Computed values

According to DFT-r2SCAN, Ta in Im-3m (under uniaxial strain perpendicular to (100), in-plane lattice parameters fixed) (remark: not checked against measurements; in r2SCAN an instability sets in before the peak) has a uniaxial-strain ideal strength σ_ideal at the first Cauchy stress maximum of 35.8 GPa, an engineering tensile strain at peak stress of 51 % and an ideal-strength-to-longitudinal-modulus ratio (σ_ideal/M) of 0.133.

According to RPBE, Si3N4 in P63/m (beta-Si3N4 lattice, one-dimensional strain perpendicular to the (11-20) planes, laterally clamped) (remark: not checked against measurements) has a uniaxial-strain ideal strength σ_ideal at the first Cauchy stress maximum of 49.9 GPa and an engineering tensile strain at peak stress of 19.3 %.

At the DFT-r2SCAN level, GaAs in F-43m (in uniaxial strain normal to (111), lateral lattice held) (remark: not checked against measurements; in r2SCAN an instability sets in before the peak) shows a uniaxial-strain ideal strength σ_ideal at the first Cauchy stress maximum of 12.8 GPa, an engineering tensile strain at peak stress of 15 % and an ideal-strength-to-longitudinal-modulus ratio (σ_ideal/M) of 0.084.

According to DFT-r2SCAN, LiNbO3 in R3c (LiNbO3-type, uniaxial strain perpendicular to (10-10), lateral lattice parameters fixed) (remark: not checked against measurements; the functionals may not fail in the same way) has a uniaxial-strain ideal strength σ_ideal at the first Cauchy stress maximum of 10.0 GPa, an engineering tensile strain at peak stress of 7.5 % and an ideal-strength-to-longitudinal-modulus ratio (σ_ideal/M) of 0.048.

According to DFT-r2SCAN, AlN in P63mc (hexagonal wurtzite, one-dimensional strain perpendicular to (10-10), lateral cell dimensions kept constant) (remark: not checked against measurements) has a uniaxial-strain ideal strength σ_ideal at the first Cauchy stress maximum of 47.1 GPa, an engineering tensile strain at peak stress of 18 % and an ideal-strength-to-longitudinal-modulus ratio (σ_ideal/M) of 0.115.

At the RPBE level, SiC in P63mc (4H structure, uniaxial strain ⊥ (10-10), zero transverse strain) (remark: not checked against measurements) shows a uniaxial-strain ideal strength σ_ideal at the first Cauchy stress maximum of 46.5 GPa and an engineering tensile strain at peak stress of 16.7 %.

According to DFT-r2SCAN, HfO2 in P21/c (monoclinic baddeleyite phase, a < b < c, β = 100°, strained along the (100) normal, all other strain components zero) (remark: not checked against measurements; in r2SCAN an instability sets in before the peak; the crystal gives way abruptly) has a uniaxial-strain ideal strength σ_ideal at the first Cauchy stress maximum of 35.1 GPa and an engineering tensile strain at peak stress of 12.4 %.

According to RPBE, CoSi2 in Fm-3m (fluorite-type structure, in uniaxial strain normal to (100), lateral lattice held) (remark: not checked against measurements; in r2SCAN an instability sets in before the peak) has a uniaxial-strain ideal strength σ_ideal at the first Cauchy stress maximum of 31.6 GPa and an engineering tensile strain at peak stress of 48 %.